Simulation summary

GaAlIn2N4 (Cm), 1 + 1 superlattice by DFT-PBEsol → average bond length from Al to its 4 closest atoms 1.936 Å, average bond length from Ga to its 4 closest atoms 1.979 Å